| formula | symmetry | system | method | remark | result | experimental value |
|---|---|---|---|---|---|---|
| ordered Mg0.25Zn0.75O | Pm-3m, no. 221 | - | MACE-MPA-0 (machine-learned potential) | - | highest Γ-point phonon frequency of the simulation cell 445.4 1/cm; energy of mixing ΔE_mix (reference states: ZnO and MgO, both in space group Fm-3m) -5.981 meV/atom | - |
| WO3 | P4/nmm, no. 129 | neutral W vacancy defect (VW), simulation box of 32 atoms | DFT (PBE) | doubtful | cell spin magnetic moment 4 μB; largest local spin magnetic moment μ_spin 1.994 μB | - |
| ordered Ba0.5Sr0.5F2 | R-3m, no. 166 | - | revTPSS | - | CBM effective mass 0.50 m₀ | - |
| Ir2NiSi6(1 0 0) | I4/mmm, no. 139 | 5.9 Å thick film | DFT (r2SCAN) | - | DOS near E_F (about ±0.2 eV) 0.343 states/eV per atom | - |
| Co2GaAs | - | (001) film, about 9 Å thick (on the ordered crystal's own axes) | DFT (PBEsol) | doubtful | calculated E_g 0.00 eV | - |
| VOBr | Pmmn, no. 59 | - | PBE+D3(BJ) | - | DOS near E_F (about ±0.2 eV) 0.772 states/eV per atom; spin polarization near the Fermi level 100 %; largest local spin magnetic moment μ_spin 1.496 μB | - |
| ZrPt2Se2S4 | - | sheet | HSE06@PBE | - | ionization energy 6.37 eV | - |
| PbI2(0 0 1) | P4_2/mnm, no. 136 | 9.5 Å thick film | DFT (PBEsol) | - | ionization energy 6.02 eV | - |
| CdZn2Te3 | P3m1, no. 156 | - | DFT (PBEsol) | - | calculated direct gap E_g,dir 0.653 eV | - |
| rock-salt PbSe(1 1 0) | Fm-3m, no. 225 | 17.5 Å thick film | DFT (r2SCAN) | - | calculated direct gap E_g,dir 0.921 eV | bulk PbSe (rocksalt, Fm-3m): smallest direct gap = 0.29 eV (300 K, direct) |
| 4H-SnS2 | P6_3mc, no. 186 | nanosheet, 2 layers thick | DFT (r2SCAN) | - | EA 5.28 eV | SnS2 (P-3m1): electron affinity = 4.16 eV (single crystal, 300 K, slight surface contamination, possible band bending, XPS and IPES) |
| HfZr2S6 | P-3m1 | - | DFT (LDA) | - | volume per atom 18.0 Å^3/atom | - |